DFT results

Formula & Symmetry & Functional & Cell volume per atom [Å³ per atom] \\
\hline
Na$_{2}$Li$_{2}$CaBi$_{2}$ & R$\bar{3}$m, rhombohedral & PET-MAD-S 1.6 (machine-learned potential) & 26.6 \\